Simulation summary

r²SCAN molecular dynamics predicts that one impact of a neutral 50 eV Ar atom on p(2×2)-reconstructed clean Si(100) with buckled dimers (incident along the normal, on a line that passes 1.31 Å from Si 0.7 Å below the top and 0.90 Å from Si 1.4 Å below the top, slab at 0 K, at the moment of the greatest force on the projectile) (remark: the slab is thin for this impact; one trajectory, not a mean) has a depth of the incident particle beneath the highest host atom (negative when above) of 0.52 Å.

ωB97M-V/SMD//B3LYP-D4 predicts that Ti-O bond breaking by aqueous HF/H3O⁺ etchant in the Ti(OH)3-OSi(OH)3 cluster model of Ti silicate (3 further explicit waters, etchant at 1 mol/L, its parts already together, a path on which the metal first binds the new group) (remark: this method missed its lab check; a structure keeps a stray imaginary mode; includes the metal's uptake of water; the metal may hold too few waters; forms with a further bridge, which can be much lower, were left out) has a ΔE(TS2, H transfer) relative to separated reactants of -116.6 kJ mol⁻¹.

LAK on r²SCAN geometries predicts that an In atom (bonded to 5 O; 2.90 Å from the defect) at an O vacancy with one H 2.9 Å away (charge -1; as H on metal; the missing O was bonded to 1 In and 3 Zn; the metals nearest to the vacant site are Zn at 1.5 Å, Zn at 1.6 Å, Zn at 1.9 Å, In at 2.7 Å and In at 2.9 Å) in amorphous indium zinc oxide with an atomic In:Zn ratio of 1:2 (remark: such values missed their lab check, which had only other elements; a learned potential made the glass; metals trap two of the electrons, and in HSE06 such forms are almost never as stable as charge +1) has a QCC C_Q for In-115 of 177 MHz.

ωB97M-V/SMD//B3LYP-D4 with no outer waters predicts that aqueous [Mn(C2H5O7P2)(H2O)4]⁻ (octahedral, sextet, ligand bound by 2 phosphoryl O, protonated at alcohol O and phosphoryl O; ligand, in any protonation state: 1-hydroxyethane-1,1-diphosphonate) has a lowest manganese–phosphoryl O Wiberg bond order of 0.17, a maximum Wiberg bond index between Mn and ligand phosphoryl O of 0.21, a minimum Mn–water Wiberg bond order of 0.14 and a largest Mn–water Wiberg bond order of 0.15.